DFT results

isolated Sn adatom on Cu(111) / transition-state theory on RPBE with r2SCAN+rVV10's prefactor (remark: the same calculation in r2SCAN+rVV10 missed its lab check on barriers; only a scale, as the barrier is under 3 kT) / jump rate per path along the easiest diffusion direction at 25 °C: 2.1e+11 s⁻¹ / jump rate per path along the easiest diffusion direction at 100 °C: 3e+11 s⁻¹ / jump rate per path along the easiest diffusion direction at 250 °C: 4.4e+11 s⁻¹ / jump rate per path along the easiest diffusion direction at 400 °C: 5.5e+11 s⁻¹
isolated N adatom on Rh(110) / transition-state theory on RPBE with PBEsol's prefactor (remark: the same calculation in r2SCAN+rVV10 missed its lab check on barriers) / jump rate per path along the easiest diffusion direction at 25 °C: 25 s⁻¹ / jump rate per path along the easiest diffusion direction at 100 °C: 5700 s⁻¹ / jump rate per path along the easiest diffusion direction at 250 °C: 2.7e+06 s⁻¹ / jump rate per path along the easiest diffusion direction at 400 °C: 8.5e+07 s⁻¹